formula & symmetry & functional & result \\
\hline
Na2CoHfF8 & Cmmm & r2SCAN+U shifted to the HSE06 gap & long-wavelength index of refraction 1.44; optical dielectric constant 2.08; index of refraction at 589 nm 1.45; birefringence in the long-wavelength limit 0.035; birefringence (λ = 589 nm) 0.037; Abbe number 79 \\
C$_{14}$H$_{14}$N$_2$O$_3$ & P$\bar{1}$, No. 2 & r2SCAN+rVV10 & N 2p orbital occupancy per atom 3.5; occupied N 2p band center relative to the valence band maximum -5.47 eV \\
LaMg$_4$Cu & Pmma, No. 51 & r²SCAN & unscreened Drude plasma frequency ħω_p 3.37 eV; lowest of the three principal unscreened plasma energies 2.47 eV; lowest plasmon energy ħω_pl 10.96 eV; plasmonic figure of merit −ε′/ε″ at 633 nm 0.67; solar absorptivity of the opaque material 32 %; visible transmittance T$_{vis}$ at a film thickness of 10 nm 24 % \\
Ti$_2$NbAu & P4/mmm, No. 123 & r²SCAN & real dielectric function ε$_1$(633 nm) -14; Im(ε) at 633 nm 25 \\